Computed values

monoclinic Ta4Cu2O11 in No. 15, compare: mixture by DFT (PBEsol) → GGA-PBEsol atomic volume 12.22 Å3/atom, energy of formation ΔEf (GGA-PBEsol) -2.416 eV atom⁻¹
CsRbHfWB2O9 in P21, compare: mixture by DFT (PBEsol) → GGA-PBEsol atomic volume 18.31 Å3/atom, energy of formation ΔEf (GGA-PBEsol) -2.566 eV atom⁻¹